Simulation summary

NaLiOs2O6 [P-62c, No. 190] by r2SCAN => formation enthalpy -1.4 eV/atom
Li4CoO4 [Cmcm], compare: mixture by PBE => PBE band gap 0.63 eV